DFT results

HSE06 predicts that La<sub>6</sub>Ge<sub>3</sub>I<sub>5</sub> [#12] (r2SCAN structure, axes b < c < a) (remark: without dispersion, so weakly bound layers or chains may lie too far apart) has a mean Fermi velocity of 5.13 ×10⁵ m/s.

r2SCAN with spin–orbit coupling predicts that orthorhombic Cu<sub>2</sub>GeSe<sub>3</sub> (r2SCAN structure, axes a < c < b) (remark: it has a gap, or nearly one, in some functional, so may be no metal) has a mean Fermi velocity of 3.27 ×10⁵ m/s.

HSE06 predicts that alpha-ThSi2-type LaGe<sub>2</sub> (r2SCAN structure) has a mean Fermi velocity of 8.24 ×10⁵ m/s.

PBEsol predicts that calcium iridium silicide (CaIr<sub>3</sub>Si<sub>7</sub>) [#167] (r2SCAN structure) has a mean Fermi velocity of 3.98 ×10⁵ m/s.